Calculated properties

hexagonal InNi₅ (P6/mmm) by r2SCAN -> ΔHf 0.1 eV per atom